When a cadmium substitutional on palladium (Cd_Pd) in pyrite-type PdN2 in Pa-3 (dopant: Cd, 12.5%) is calculated with DFT-r2SCAN, the unit-cell edge length a is 5.062 angstrom and the average nearest-neighbor distance at the 6-coordinate dopant site is 2.319 angstrom. When In2AlGa2As4Bi in C2221 is calculated with AK13, the effective mass of electrons is 0.04 mₑ. When CrCo2(001) in Cmcm (3.9 Å thick layer) is calculated with DFT-PBEsol (remark: doubtful), the average DOS within approximately ±0.2 eV of the Fermi level is 1.220 states/eV per atom, the DOS spin polarization near E_F is -12.32 % and the maximum atom-resolved spin moment is 1.012 μ_B. When a mercury substitutional on aluminum (Hg_Al) (next to 5 Al, 4 Co and 1 Sc) in ScCo4Al8 in Immm (1 in every 16 substituted) is calculated with r²SCAN+SOC (remark: doubtful: it includes the strain energy of another functional's geometry), the energy of substitution is 1.3 eV. When SrZrPdTe3(010) in P21/m (4.1 Å thick layer) is calculated with DFT-r2SCAN, the ionization potential (IP) is 4.9 eV. We ran DFT-PBEsol on Nb2GaN in P63/mmc and found that its min. optical phonon freq. at Γ (imag. as negative) is 84.81 1/cm. We ran DFT-HSE06 on a titanium substitutional on germanium (Ti_Ge) in orthorhombic MgGeN2 (1 in every 8 substituted) and found that its energy of substitution is -2.8 eV. We ran DFT (LDA) on AgCuO2(001) in P21/c (7.2 Å thick layer) and found that its vacuum work function is 5.8 eV. When RhAg2F8 in C2/m is calculated with DFT-PBEsol, the average DOS within approximately ±0.4 eV of the Fermi level is 0.642 states/eV per atom, the DOS spin polarization near E_F is -32.58 %, the Voigt–Reuss–Hill shear modulus is 10.37 GPa, the modulus of elasticity (Hill average) is 28.38 GPa, the maximum atom-resolved spin moment is 0.771 μ_B and the Poisson's ratio ν_H in the Hill approximation is 0.368. When the neutral aluminum vacancy (V_Al) (next to 6 Al, 2 Au and 2 Pd) in PdAu2Al6 in C2/m (45-atom simulation cell) is calculated with DFT-r2SCAN, the average outward displacement of the defect's nearest neighbors is -0.005 angstrom and the maximum host-atom displacement is 0.059 angstrom. When the (100) surface of Au6Ag2In in C2/m (8.7 Å film) is calculated with HISS (remark: doubtful: it includes the strain energy of another functional's geometry), the specific surface energy is 1.0 J/m^2. When a neutral native carbon interstitial (C_i) in Si6CGe5 in Pm (24-atom supercell, elemental reference states) is calculated with DFT-HSE06 (remark: doubtful: it includes the strain energy of another functional's geometry), the E_f is 1.0 eV.